First-principles data

r²SCAN run on Sr2PrSbO6 (P21/c) finished: stiffness coefficient c46 = 9.6 GPa
r²SCAN run on TlSc5S8 (C2/m) finished: electron mass in a direction 12° away from the perpendicular to the b–c plane = 0.63 m₀, effective electron mass in the b direction = 0.66 m₀, electron effective mass in a direction tilted 12 degrees from the c axis = 1.5 m₀
r2SCAN+rVV10 run on RbLiCdS2 (C2/m) finished: ΔE(VB1–VB2) = 0.00 eV
r²SCAN run on Hf3PdPt2In2Al (Amm2) finished: magnitude of the In quadrupole coupling constant = 106 MHz, highest In NQR frequency = 16.7 MHz, main component Vzz of the EFG tensor at Al = 0.52 ×10²¹ V/m², EFG asymmetry parameter η at the Al site = 0.12, magnitude of the Al quadrupole coupling constant = 1.83 MHz, highest Al NQR frequency = 0.548 MHz
r2SCAN+rVV10 run on cubic Rb3Bi finished: computed Eg^dir (with SOC) = 0.37 eV
r2SCAN+U run on SrFeF5 (P21/c) finished: average QTAIM atomic volume of Sr = 17.0 Å³, average QTAIM atomic volume of Fe = 7.3 Å³, average QTAIM atomic volume of F = 16.7 Å³
r²SCAN run on Sc8As4PS3 (R-3m) finished: average QTAIM atomic volume of Sc = 10.9 Å³, average QTAIM atomic volume of As = 28.9 Å³, average QTAIM atomic volume of P = 27.8 Å³, average QTAIM atomic volume of S = 25.9 Å³
r²SCAN run on Ti3Nb2Rh2 (I4/mmm) finished: absorption cross section per unit volume of a small sphere in water from 400 to 700 nm = 13 μm²/μm³, absorption cross section per unit volume of a small sphere in water from 700 to 1350 nm = 3.2 μm²/μm³